Simulation summary

Bi3KO4I2 in Cm was studied in hybrid DFT (HSE06), where its ΔE_f equals -1.17 eV per atom. Within hybrid DFT (HSE06), Pb2Cs2O3 in R-3m is found to have a ΔE_f of -1.18 eV per atom. When TiO(SO4) (phase not stated) is measured, the formation enthalpy is -1637 kJ/mol (298 K). TiO(SO4) in P21/c was studied in r2SCAN+rVV10, where its ΔE_f equals -2.25 eV per atom. ScNaTe2 in I41/amd was studied in DFT (r2SCAN), where its ΔE_f equals -1.33 eV per atom. CdLi2SiO4 in Pmn21 was studied in DFT (r2SCAN), where its ΔE_f equals -2.39 eV per atom. Within DFT (r2SCAN), GaMg2CaN3 in Cm is found to have a ΔE_f of -0.83 eV per atom. Within DFT (PBEsol), Zn7Mo in Fm-3m is found to have a ΔE_f of -0.01 eV per atom. Ca2TaON2 in P-3m1 was studied in r2SCAN+rVV10, where its ΔE_f equals -2.07 eV per atom. cubic double perovskite strontium aluminum niobate was studied in r2SCAN+rVV10, where its ΔE_f equals -3.37 eV per atom. Zn2GeSiAs4 in P2221 was studied in r2SCAN+rVV10, where its ΔE_f equals -0.24 eV per atom. Li3Au4Sn in Im-3m was studied in DFT (PBEsol), where its ΔE_f equals -0.43 eV per atom. LuGa2 in P6/mmm was studied in DFT (PBEsol), where its ΔE_f equals -0.60 eV per atom. As measured, PbO (β (yellow)) has a formation enthalpy of -51.94 kcal/mol (298 K). PbO in I4/mmm was studied in hybrid DFT (HSE06), where its ΔE_f equals -1.04 eV per atom. Within r2SCAN+rVV10, GaSr2BaS4Cl in I4/mcm is found to have a ΔE_f of -2.18 eV per atom. Within DFT (r2SCAN), ordered Ba0.5Sr0.5O in R-3m is found to have a ΔE_f of -2.85 eV per atom.